We ran r2SCAN+rVV10 on the reaction Zn-O + H2 → Zn-H + H-O of one molecule with one Zn-O bond in amorphous ZnSnO3 (at one 1.99 Å bond picked as typical, with the attacked Zn bonded to 4 O, and the leaving O to 4 Zn at angles of 90°, 109° and 113° to the bond, at the transition state) (remark: a learned potential made the glass; other bonds change too; reducing the cations instead may be far more favourable; a higher saddle may lie on the way) and found that its Bader charge of the attacked Zn is 1.27 e, its Bader charge of the leaving O is -1.20 e, its Bader charge of the molecule's attacking H is -0.26 e and its Bader charge of the transferred H is 0.30 e.
When CH3OH(ads) → CH3(ads) + OH(ads) on Cl-covered Ru(0001), initial Cl coverage 5.9 atoms nm⁻² (in-plane cell area 1.02 nm²) is calculated with rev-vdW-DF2 (remark: not checked against measurements), the reaction energy (each species adsorbed separately) is -0.01 eV.
We ran r2SCAN with HSE06 band edges on a nickel dopant on an aluminum site in monoclinic Al7BN8 [Cm, #8] (ordered-alloy cell, site 4b, N coordination number 4, mean interatomic distance to these N atoms 1.90 Å) (remark: less sure for a partly filled d or f shell; the host's gap may be too narrow; this method missed its lab check) and found that its transition level above valence band (+2/0) is 0.95 eV, its transition level below conduction band (+2/0) is 4.14 eV, its transition level above valence band (0/-1) is 2.30 eV, its transition level below conduction band (0/-1) is 2.79 eV, its transition level above valence band (-1/-2) is 3.96 eV and its transition level below conduction band (-1/-2) is 1.12 eV.
When a V_Si defect in the near-interface region of SiO2-on-Si0.75Ge0.25(110) with Si0.75Ge0.25 pseudomorphically strained to Si (0.8 Å inside Si0.75Ge0.25 measured from interface 1, 1 O + 3 Si first neighbours, Fermi energy at the top of the Si0.75Ge0.25 valence band, μ_Si referenced to Si) is calculated with r2SCAN (remark: one site in one model; includes a wider rearrangement of the stack; a charge may be bound only by the small cell; not checked against measurements), the formation energy (charge 0) is 2.26 eV.
When V_Ga close to the interface of Al2O3 on the Ga-terminated (001) face of GaAs (0.1 Å into the GaAs from interface 1, the upper cation-terminated (001) face of GaAs against Al2O3, at a site bonded to 2 As + 3 O, Fermi level at the VBM of GaAs, against α-Ga) is calculated with HSE06 (remark: one site in one model; includes a wider rearrangement of the stack; the defect moves or rebonds away from this site; not converged with the cell's size; a hybrid's energy for a metal is a doubtful reference; not checked against measurements), the formation energy (charge +1) is 2.59 eV.
When a pair made of a magnesium dopant on a hafnium site and a fluorine dopant on an oxygen site in ferroelectric orthorhombic HfO2 (charge 0, spin 1/2, on the O site with 3 Hf at a mean 2.10 Å, about C1 symmetry, nucleus: F with 2 Hf at 2.10 to 2.22 Å and 1 Mg at 2.33 Å, part of the defect, 3.06 Å from the atom with the most spin) is calculated with r2SCAN on HSE06 geometries (remark: this charge is never the stable one; the electron may be partly the host's own), the net spin on the atom (in its Voronoi cell) is 0.000 electrons.
When Ca on Al's site in Al4Sb3As [P-43m] (an ordered alloy) is calculated with DD-RSH-CAM, the distance from the Ca atom to its nearest neighbour, As (charge 0) is 2.77 Å and the displacement of the Ca atom from the lattice site (charge 0) is 0.57 Å.
When a Ta atom (bonded to 6 O at 1.81 to 2.24 Å; 3.1 Å into the amorphous Ta2O5 from the electrode's outer plane) in a stack of Ta2O5 (amorphous) contacted on both sides by TiN(001) is calculated with r2SCAN ΔSCF (remark: atoms' shifts narrowly missed their lab check; one small model of the interface; a final state screened by an electron from the metal, up to 1 eV under the poorly screened one; the oxide's binding energies are probably too high), the difference of the Ta 4f binding energy from that of gaseous TaF5 (the solid's counted from the Fermi level, and the gas's from the vacuum level) is -10.04 eV.